At the LAK on r2SCAN geometries level, an O atom (bonded to 1 In and 3 Zn at 1.99 to 2.08 Å) in non-crystalline In–Ga–Zn oxide with [In]:[Ga]:[Zn] = 3:1:2 (undefected host, quenched structure no. 6) (remark: such values missed their lab check; a learned potential made the glass; the sign means little, as η is near 1) shows a NQCC C_Q for ¹⁷O of 2.27 MHz.